{"compound": "NTi2", "space_group": "P42/mnm, #136", "system": "Nb diffusing by the vacancy mechanism, Ti-site species + V_Ti pair, chemical-potential range cut off by elemental precipitation or spontaneous vacancies, stability against other compounds not imposed", "method": "optB86b-vdW on r2SCAN geometries", "remark": "the same calculation in r2SCAN missed its lab check; diffusion in real samples may be far faster", "activation energy of diffusion with equilibrium vacancies, Ti-rich [eV]": 6.50, "activation energy of diffusion with equilibrium vacancies, N-rich [eV]": 4.33}
{"compound": "W", "space_group": "Pm-3n, #223", "system": "Re diffusing by the vacancy mechanism, substituting for W, as a complex with a vacant W site", "method": "RPBE on r2SCAN geometries", "remark": "the same calculation in r2SCAN missed its lab check on differences between solutes", "activation energy for diffusion including vacancy formation, thermal equilibrium vacancies [eV]": 6.38, "diffusion activation energy at constant vacancy concentration [eV]": 2.91}
{"compound": "PtAl2", "space_group": "Fm-3m", "system": "Si migration by the vacancy mechanism, on Al's site, paired with a vacancy of Al, rich limits set by the pure elements or spontaneous vacancies, ignoring other compounds", "method": "RPBE on r2SCAN geometries", "remark": "the same calculation in r2SCAN missed its lab check; diffusion in real samples may be far faster", "activation energy of diffusion with equilibrium vacancies, Pt-rich [eV]": 2.02, "activation energy of diffusion with equilibrium vacancies, Al-rich [eV]": 3.34}
{"compound": "AlSc", "space_group": "Pm-3m, #221", "system": "Zr diffusing by the vacancy mechanism, Sc-site species + V_Sc pair, chemical-potential range cut off by elemental precipitation or spontaneous vacancies, stability against other compounds not imposed", "method": "PBEsol on r2SCAN geometries", "remark": "the same calculation in r2SCAN missed its lab check; the whole cell distorts, so it may depend on the cell's size; diffusion in real samples may be far faster", "activation energy of diffusion with equilibrium vacancies, Sc-rich [eV]": 2.92, "activation energy of diffusion with equilibrium vacancies, Al-rich [eV]": 1.99}
{"compound": "CTi", "space_group": "Fm-3m, #225", "system": "Pd diffusing by the vacancy mechanism, C-site species + V_C pair, chemical-potential range cut off by elemental precipitation or spontaneous vacancies, stability against other compounds not imposed", "method": "PBEsol on r2SCAN geometries", "remark": "the same calculation in r2SCAN missed its lab check; diffusion in real samples may be far faster", "activation energy of diffusion with equilibrium vacancies, Ti-rich [eV]": 2.49, "activation energy of diffusion with equilibrium vacancies, C-rich [eV]": 3.16}
{"compound": "Al3Ru2", "space_group": "I4/mmm, #139", "system": "Na diffusing by the vacancy mechanism, Al-site species + V_Al pair, chemical-potential range cut off by elemental precipitation or spontaneous vacancies, stability against other compounds not imposed", "method": "optB86b-vdW on r2SCAN geometries", "remark": "the same calculation in r2SCAN missed its lab check; an upper bound; diffusion in real samples may be far faster", "activation energy of diffusion with equilibrium vacancies, Ru-rich [eV]": 2.79, "activation energy of diffusion with equilibrium vacancies, Al-rich [eV]": 3.91}
{"compound": "CW", "space_group": "P-6m2, #187", "system": "Zn diffusing by the vacancy mechanism, W-site species + V_W pair, chemical-potential range cut off by elemental precipitation or spontaneous vacancies, stability against other compounds not imposed", "method": "RPBE on r2SCAN geometries", "remark": "the same calculation in r2SCAN missed its lab check; diffusion in real samples may be far faster", "activation energy of diffusion with equilibrium vacancies, W-rich [eV]": 8.56, "activation energy of diffusion with equilibrium vacancies, C-rich [eV]": 8.15}
{"compound": "NV", "space_group": "P-6m2, #187", "system": "Ag diffusing by the vacancy mechanism, at a V lattice site with a paired V vacancy, rich limits bounded by the pure elements or by spontaneously forming vacancies, no competing compounds included", "method": "PBEsol on r2SCAN geometries", "remark": "the same calculation in r2SCAN missed its lab check; a structure wasn't relaxed in its final electronic state; diffusion in real samples may be far faster", "activation energy of diffusion with equilibrium vacancies, V-rich [eV]": 7.26, "activation energy of diffusion with equilibrium vacancies, N-rich [eV]": 4.50}